Task: estimate the a dielectric-dependent hybrid+SOC result for β-Ga2O3/β-Al0.75Ga1.25O3 on β-Al0.25Ga1.75O3(001).
Answer: CBO (β-Al<sub>0.75</sub>Ga<sub>1.25</sub>O<sub>3</sub> relative to β-Ga<sub>2</sub>O<sub>3</sub>) 0.648 eV, calculated bandgap of β-Ga<sub>2</sub>O<sub>3</sub> 5.102 eV and calculated bandgap of β-Al<sub>0.75</sub>Ga<sub>1.25</sub>O<sub>3</sub> 5.806 eV